chrome carbide (P4/mbm), under biaxial strain of +1% in the (110) plane / DFT (r2SCAN) / a: 5.212 Å / lattice constant c: 3.128 Å / density: 7.036 g/cc / average nearest-neighbor distance: 1.941 Å / minimum first-shell distance around Cr: 2.107 Å / maximum distance from Cr to its first-shell neighbors: 2.221 Å; vs lab value: unstrained Cr3C2 (Pnma): density 6.68 g/cm³ (288 to 298 K)
intermetallic TaAlW$_2$Mo$_2$ (I4/mmm) / r2SCAN+D3(BJ)-ATM / volume per atom: 15.8 Å3/atom
C$_2$H$_8$MgN$_2$O$_4$Te$_2$ (P2$_1$/c), pressurized to 8 GPa / r2SCAN+rVV10 / volume per atom: 10.5 Å3/atom
zirconium hafnium nitride ZrHf$_2$N (P4/nmm) / DFT-PBEsol / bulk elastic modulus: 148 GPa